DFT results

Within DFT (r2SCAN), B2IrNi3(001) surface (C2/m) (12.0 Å film) is found to have a mean NN distance of 2.050 Å, a geometric slab thickness excluding atomic radii of 10.54 Å and a minimum nearest-neighbour distance of 1.975 Å.
Mg11ScB4N12 (Cmmm) (middle pair) was studied in r2SCAN+rVV10 (remark: doubtful), where its defect pairing energy (negative when pairing is favourable) equals 0.335 eV.
Mn substituting for Co in TaCoNiSi3 (R3m) (1 in 4) was studied in PET-OMat-S (machine-learned potential), where its substitutional energy equals 0.9 eV.
CGeSi2(100) surface (Fmm2) (12.2 Å film) was studied in BEEF-vdW (remark: doubtful: it includes the strain energy of another functional's geometry), where its surface formation energy equals 1.0 J/m2.
Within DFT (LDA), As2Ga5P2Sb(100) surface (C2) (13.4 Å film) is found to have an ionization energy of 5.0 eV.
Mg2PtSn(11-20) surface (P63/mmc) (11.5 Å film) was studied in DFT-PBEsol, where its surface formation energy equals 0.9 J/m2.
Within ADP (force field), alpha-Cr(311) surface (11.5 Å film) is found to have a surface formation energy of 2.3 J/m2. When Cr (bcc, Im-3m) is measured, the mean surface energy is 2.2 J/m².
Within DFT-PBEsol, Sr2Sc2Ag2TeSe5 (Cm) is found to have a direction-averaged hole mass m_h (harmonic mean) of 0.331 m0, a median energy of optical transitions of 3.715 eV and a ΔE_mix vs. Cmcm SrScAgTe3 and Cmcm SrScAgSe3 of 1.131 meV atom⁻¹.
NbO4Y(010) surface (P2/c) (10.8 Å film) was studied in DFT (r2SCAN), where its calculated band-gap energy equals 3.6 eV. In the lab, bulk NbO4Y (C2/c) shows an optical gap of 4.1 eV (absorbance spectrum).
Ca2Pd9Sb4 (P-3m1) was studied in hybrid DFT (HSE06), where its formation energy from the elements equals -0.7 eV per atom.
CeRuSi3(100) surface (I4mm) (8.3 Å film) was studied in r2SCAN+SOC, where its electron work function equals 4.1 eV.
Within hybrid DFT (HSE06), Ba3CaClO8Ru2 (P1) (far pair) is found to have an electronic density of states near the Fermi level (within about 0.4 eV) of 0.269 states/eV per atom.
Within N12, Se_{S} (next to 1 Cd and 3 Hg) in CdHg3MgS5 (R3m) (1 in 20) (remark: doubtful: it includes the strain energy of another functional's geometry) is found to have a substitutional energy of 0.0 eV.
ReSSe3W (Pmn21) was studied in r2SCAN+rVV10+SOC, where its formation energy from the elements equals -0.4 eV per atom.
Rh_{Ge} in GaGeMn (P4/nmm) (1 in 8) was studied in PET-OMat-S (machine-learned potential), where its substitutional energy equals -0.1 eV.
Within rVV10, a two-dimensional (2D) nanosheet of HfMoSe10Sn3 (Cm) (1 layer) (remark: doubtful: the gap is so narrow that the bands may be crossed or inverted) is found to have a calculated lowest direct bandgap of 0.183 eV.
Within r2SCAN+D3(BJ), a two-dimensional (2D) nanosheet of Se10SnZr4 (C2/m) (1 layer) is found to have a formation energy from the elements of -1.2 eV per atom.
Br2CsI(11-20) surface (R-3m) (12.8 Å film) was studied in r2SCAN+SOC (remark: doubtful: it includes the strain energy of another functional's geometry), where its surface formation energy equals 0.1 J/m2.
RhPtAl2 (Cmmm) was studied in DFT (r2SCAN), where its unit-cell parameter a equals 5.746 Å, its lattice constant b equals 6.580 Å and its unit-cell parameter c equals 2.923 Å.
Ge3Pb4SiSr4 (Pm) was studied in MACE-MPA-0 (machine-learned potential), where its formation energy from the elements equals -0.3 eV per atom.
Within hybrid DFT (HSE06), Al5Rh4Ta (P4/mmm) is found to have an electronic density of states near the Fermi level (within about 0.4 eV) of 0.225 states/eV per atom.
PdTi5(110) surface (P4/mmm) (4.1 Å film) was studied in DFT-PBEsol, where its surface formation energy equals 1.8 J/m2.
V_{Ru}[0] (site 2 of 2) in Nb5Ru3 (P4/mmm) (32-atom cell, Ru-rich) was studied in DFT-PBEsol, where its E_f equals 1.7 eV.
Within hybrid DFT (HSE06), As4Pt4Zr3 (I-42m) is found to have a formation energy from the elements of -1.0 eV per atom.